Computed values

- tetragonal Mo₃Ta₃C₄ (space group P4mm), neutral tantalum on the molybdenum site (TaMo) (site 1 of 3), 40-atom supercell, elemental reference states: SOGGA (remark: doubtful: it includes the strain energy of another functional's geometry) defect formation energy -0.62 eV
- cubic AlRuSr₂O₆ (space group Fm3̄m), neutral aluminum vacancy (VAl), 40-atom supercell, elemental reference states: DFT (r2SCAN) (remark: not the ground state; doubtful: the cells may be in different spin or electronic states, so their differences needn't come from the stated change) defect formation energy 10.17 eV